Computed values

## trigonal AgGaSeTe (P3m1), (11-20)-oriented surface, d_slab = 3.8 Å
PET-OMAD-S (machine-learned potential) results
remark: doubtful: the cells may differ in a second way, such as a distortion that only some of them made, so their differences needn't come from the stated change
surface energy: -0.08 J/m²

## CdSiBi2 (I-42d), (110) surface, 11.5 Å film
DFT (r2SCAN) results
surface energy: 0.38 J/m²

## orthorhombic ordered NbAs0.5P0.5 (Imm2), (100)-oriented surface, d_slab = 5.0 Å
DFT (PBE) results
remark: doubtful: it includes the strain energy of another functional's geometry
surface energy: 2.40 J/m²

## tetragonal ordered Cs0.5K0.5F (P4/mmm), (110)-oriented surface, d_slab = 8.6 Å
DFT (r2SCAN) results
surface energy: 0.12 J/m²

## rhombohedral W6Mo (R-3), (11-20)-oriented surface, d_slab = 6.0 Å
EAM (force field) results
surface energy: 3.00 J/m²

## LaNiBN (P4/nmm), (100) surface, 5.6 Å film
MACE-MPA-0 (machine-learned potential) results
surface energy: 1.47 J/m²

## MoAlSi (P3212), (0001) surface, 6.6 Å film
PET-MAD-S 1.6 (machine-learned potential) results
surface energy: 2.32 J/m²

## trigonal ScAl2N3 (P-3m1), (0001)-oriented surface, d_slab = 12.7 Å
DFT (PBEsol) results
remark: doubtful: it includes the strain energy of another functional's geometry
surface energy: 0.90 J/m²